ωB97M-V/SMD//B3LYP-D4 gives aqueous-phase Si–Br cleavage through HF attack on a Si(SiH₃)₃–Br cluster representing silicon after halogen etching (1 further explicit water, etchant at 1 mol/L, associative path) (remark: this method missed its lab check; rough, as its top isn't a saddle) an electronic part (gas phase) of the Gibbs activation barrier at 25 °C of 283.8 kJ mol⁻¹, a continuum solvation contribution to the Gibbs energy of activation at 25 °C of -251.2 kJ mol⁻¹, a ΔZPVE term in ΔG‡ (25 °C) of 10.1 kJ mol⁻¹, a thermal enthalpy term in the activation free energy at 25 °C of 1.6 kJ mol⁻¹ and an entropy term (-TΔS) of the free energy barrier at 25 °C of 38.0 kJ mol⁻¹.